First-principles data

aqueous-phase [Zr(C5H7O2)(OH)(H2O)4]2+, pentagonal bipyramidal, singlet, ligand bound by 2 carbonyl O; ligand, in any protonation state: acetylacetonate; B3LYP-D4/C-PCM with no outer waters; bond length from Zr to the ligand's carbonyl O: 2.120 Å; Zr–OH bond length: 1.919 Å; d_min(Zr–OH2): 2.264 Å; length of the longest zirconium–water bond: 2.320 Å